## Pd1 Pt1 Sn2 (P21/m, monoclinic)
DFT (r2SCAN) results
4d orbital population per Pd atom (occupied states): 9.3
Pd 4d-band center vs. E_F (occupied states): -3.32 eV
5d orbital population per Pt atom (occupied states): 9.1
Pt 5d-band center vs. E_F (occupied states): -3.55 eV
5s orbital population per Sn atom (occupied states): 1.5
Sn 5s-band center vs. E_F (occupied states): -7.33 eV

## Ni2VSe4 (C2/m)
DFT (r2SCAN) results
3d orbital population per Ni atom (occupied states): 8.6
Ni 3d-band center vs. E_F (occupied states): -2.57 eV
3d orbital population per V atom (occupied states): 3.8
V 3d-band center vs. E_F (occupied states): -2.24 eV
4p orbital population per Se atom (occupied states): 4.6
Se 4p-band center vs. E_F (occupied states): -3.74 eV

## Y8Se3S4 (C2/m)
DFT (r2SCAN) results
4d orbital population per Y atom (occupied states): 2.2
4p orbital population per Se atom (occupied states): 4.6
Se 4p-band center vs. E_F (occupied states): -5.23 eV
3p orbital population per S atom (occupied states): 4.6
S 3p-band center vs. E_F (occupied states): -5.56 eV

## Pd9 Sc2 Te1 (P4/mmm, tetragonal)
DFT (r2SCAN) results
5p orbital population per Te atom (occupied states): 3.8
Te 5p-band center vs. E_F (occupied states): -5.26 eV

## F9 Ga1 Na2 Rb3 (P-3m1, trigonal)
DFT (r2SCAN) results
4p orbital population per Rb atom (occupied states): 6.0
Rb 4p-band center vs. E_F (occupied states): -6.78 eV
4s orbital population per Ga atom (occupied states): 0.4
Ga 4s-band center vs. E_F (occupied states): -4.59 eV
4p orbital population per Ga atom (occupied states): 0.6
Ga 4p-band center vs. E_F (occupied states): -2.71 eV

## Ba1 Mg2 O7 Si2 (C2/c, monoclinic)
DFT (r2SCAN) results
5p orbital population per Ba atom (occupied states): 5.9
centroid of the occupied Ba 5p PDOS (E_VBM = 0): -10.00 eV
3p orbital population per Si atom (occupied states): 0.9
centroid of the occupied Si 3p PDOS (E_VBM = 0): -3.57 eV
2p orbital population per O atom (occupied states): 5.3
centroid of the occupied O 2p PDOS (E_VBM = 0): -2.00 eV

## Pd1 Rh1 Sn1 (P63/mmc, hexagonal)
DFT (r2SCAN) results
4d orbital population per Rh atom (occupied states): 8.5
Rh 4d-band center vs. E_F (occupied states): -2.38 eV
4d orbital population per Pd atom (occupied states): 9.3
Pd 4d-band center vs. E_F (occupied states): -2.88 eV
5s orbital population per Sn atom (occupied states): 1.3
Sn 5s-band center vs. E_F (occupied states): -8.26 eV

## Ag2 F7 Ni1 Sc1 (Imm2, orthorhombic)
r2SCAN+U results
2p orbital population per F atom (occupied states): 5.7
centroid of the occupied F 2p PDOS (E_VBM = 0): -4.12 eV

## KCdZnCl5 (C2/c)
r2SCAN+rVV10 results
3p orbital population per K atom (occupied states): 6.0
centroid of the occupied K 3p PDOS (E_VBM = 0): -11.11 eV
4d orbital population per Cd atom (occupied states): 10
centroid of the occupied Cd 4d PDOS (E_VBM = 0): -6.43 eV
3d orbital population per Zn atom (occupied states): 10
centroid of the occupied Zn 3d PDOS (E_VBM = 0): -4.82 eV

## Br4 Rb1 Tl3 (Cmmm, orthorhombic)
r2SCAN+rVV10 results
4p orbital population per Rb atom (occupied states): 6.0
centroid of the occupied Rb 4p PDOS (E_VBM = 0): -9.98 eV
6s orbital population per Tl atom (occupied states): 2.0
centroid of the occupied Tl 6s PDOS (E_VBM = 0): -3.85 eV
6p orbital population per Tl atom (occupied states): 0.8
4p orbital population per Br atom (occupied states): 5.5

## C15H18N4 (P-1)
r2SCAN+rVV10 results
2p orbital population per C atom (occupied states): 2.8
centroid of the occupied C 2p PDOS (E_VBM = 0): -5.77 eV
1s orbital population per H atom (occupied states): 0.7
centroid of the occupied H 1s PDOS (E_VBM = 0): -6.15 eV
2p orbital population per N atom (occupied states): 3.5
centroid of the occupied N 2p PDOS (E_VBM = 0): -4.53 eV

## Pd8Al2Sn (C2/m)
DFT (r2SCAN) results
4d orbital population per Pd atom (occupied states): 9.4
Pd 4d-band center vs. E_F (occupied states): -3.01 eV
3p orbital population per Al atom (occupied states): 2.0
Al 3p-band center vs. E_F (occupied states): -4.01 eV
5s orbital population per Sn atom (occupied states): 1.3
Sn 5s-band center vs. E_F (occupied states): -8.13 eV

## Al5 Ba2 Zn1 (Cmcm, orthorhombic)
DFT (r2SCAN) results
5p orbital population per Ba atom (occupied states): 5.9
Ba 5p-band center vs. E_F (occupied states): -13.60 eV
3d orbital population per Zn atom (occupied states): 10
Zn 3d-band center vs. E_F (occupied states): -7.40 eV
3p orbital population per Al atom (occupied states): 2.5
Al 3p-band center vs. E_F (occupied states): -2.70 eV

## CmTaO4 (P2/c, monoclinic)
DFT (r2SCAN) results
number of electrons in occupied 6d states per curium atom: 1.1
mean energy of filled Cm 6d states referenced to the top of the valence band: -3.55 eV
number of electrons in occupied 5f states per curium atom: 7.1
mean energy of filled Cm 5f states referenced to the top of the valence band: -0.61 eV
5d orbital population per Ta atom (occupied states): 2.3
centroid of the occupied Ta 5d PDOS (E_VBM = 0): -4.20 eV

## Cu1 Sc3 Zn3 (Imm2, orthorhombic)
DFT (r2SCAN) results
3d orbital population per Sc atom (occupied states): 2.0
Sc 3d-band center vs. E_F (occupied states): -1.46 eV
3d orbital population per Cu atom (occupied states): 9.7
Cu 3d-band center vs. E_F (occupied states): -3.30 eV
3d orbital population per Zn atom (occupied states): 9.9
Zn 3d-band center vs. E_F (occupied states): -7.25 eV

## CaMgO2 (Pnma)
DFT (r2SCAN) results
2p orbital population per O atom (occupied states): 5.5
centroid of the occupied O 2p PDOS (E_VBM = 0): -1.95 eV